| formula | space group | theory | volume [Å³ per atom] |
|---|---|---|---|
| Co5Al4Si6 | R-3m | r²SCAN | 13.3 |
| TlGa3As4 | I-42m | r²SCAN+rVV10 | 24.2 |